GGA-PBEsol gives rhombohedral Au$_3$NO$_3$Se (R3c) a harmonic mean of the directional hole effective masses of 1.001 m_0, a polycrystalline shear modulus in the Voigt-Reuss-Hill approximation of 11.33 GPa, a modulus of elasticity (Hill average) of 31.87 GPa, a C11 of 83.70 GPa and a C12 of 48.99 GPa. r²SCAN+D4 gives monoclinic CuAsSe$_4$ (C2/m) (remark: doubtful: it includes the strain energy of another functional's geometry) a formation energy per atom of 0.02 eV atom⁻¹.